First-principles data

CdI2 in R-3m was studied in PBE+D3(BJ), where its enthalpy of formation equals -0.9 eV/atom. Experiment gives CdI2 (CdI2 type, P-3m1) a formation enthalpy of -203 kJ/mol.

Within DFT-LDA, ordered Rb₀.₅K₀.₅MgF₃ in P4/mmm, #123 (remark: doubtful: it includes the strain energy of another functional's geometry) is found to have an enthalpy of formation of -3.5 eV/atom.

ordered Mg₀.₅Cd₀.₂₅Zn₀.₂₅Se in P4/mmm, #123 was studied in r²SCAN+rVV10, where its enthalpy of formation equals -1.0 eV/atom.

InMn₃SbTi₃ in Amm2, #38 was studied in DFT-LDA (remark: doubtful: it includes the strain energy of another functional's geometry), where its enthalpy of formation equals 0.0 eV/atom.